First-principles data

Pd_3 cluster on graphene, lowest total energy among the structures sampled, no cluster-surface reaction by rev-vdW-DF2 (remark: the same calculation in r2SCAN+rVV10 missed its lab check) => E_b/n relative to isolated adatoms (positive = attractive) 0.45 eV, detachment energy of one atom to an isolated adatom 0.80 eV, energy per atom above the bulk-metal reference 2.25 eV, E_b/n relative to isolated gas-phase atoms (positive = bound) 1.77 eV